Simulation summary

Q: What does HSE06 give for CsRb2TlCl6 [R3]?
A: The elastic stiffness c33 is 14.24 GPa, the elastic stiffness c44 is 6.02 GPa, the Hill-averaged Poisson ratio is 0.346, the v_L (polycrystal) is 2.508 km s⁻¹, the transverse acoustic velocity v_T in polycrystalline form is 1.218 km s⁻¹ and the Debye temperature derived from elastic moduli is 121.1 K.

Task: estimate the HSE06 result for NbNiSi [P6_3mc].
Answer: elastic stiffness c33 304.2 GPa, elastic stiffness c44 101.0 GPa, Hill-averaged Poisson ratio 0.280, v_L (polycrystal) 6.710 km s⁻¹, transverse acoustic velocity v_T in polycrystalline form 3.710 km s⁻¹ and Debye temperature derived from elastic moduli 515.2 K

Q: What does PBEsol give for Pt4Pd6LiZn [I4/mmm]?
A: The elastic stiffness c33 is 221.1 GPa, the elastic stiffness c44 is 92.72 GPa, the Hill-averaged Poisson ratio is 0.353, the v_L (polycrystal) is 4.405 km s⁻¹, the transverse acoustic velocity v_T in polycrystalline form is 2.099 km s⁻¹ and the Debye temperature derived from elastic moduli is 290.1 K.

Task: estimate the PBEsol result for SrPdGa [P-6m2].
Answer: elastic stiffness c33 53.97 GPa, elastic stiffness c44 22.60 GPa, directionally averaged bare plasma frequency 5.471 eV, ħω_p,ab 6.017 eV, Drude plasma energy ħω_p along the c axis 4.170 eV and orientation-averaged ρλ product 11.39 10⁻¹⁶ Ω m²

Task: estimate the PBEsol result for NiCu2In4 [R-3m].
Answer: elastic stiffness c33 110.2 GPa, elastic stiffness c44 36.02 GPa, Hill-averaged Poisson ratio 0.367, v_L (polycrystal) 3.769 km s⁻¹, transverse acoustic velocity v_T in polycrystalline form 1.729 km s⁻¹ and Debye temperature derived from elastic moduli 217.8 K

Task: estimate the PBEsol result for Ca2Rh3In [R-3m].
Answer: elastic stiffness c33 202.2 GPa, elastic stiffness c44 41.51 GPa, Hill-averaged Poisson ratio 0.321, v_L (polycrystal) 4.858 km s⁻¹, transverse acoustic velocity v_T in polycrystalline form 2.495 km s⁻¹ and Debye temperature derived from elastic moduli 313.4 K

Task: estimate the rVV10 result for TaTe2H [R3m].
Answer: elastic stiffness c33 46.77 GPa, elastic stiffness c44 12.01 GPa and Hill-averaged Poisson ratio 0.254

Task: estimate the PBEsol result for Hf3Ni2Ga [P4/mmm].
Answer: elastic stiffness c33 205.0 GPa, elastic stiffness c44 51.51 GPa, directionally averaged bare plasma frequency 3.985 eV, ħω_p,ab 4.186 eV, Drude plasma energy ħω_p along the c axis 3.550 eV and orientation-averaged ρλ product 12.69 10⁻¹⁶ Ω m²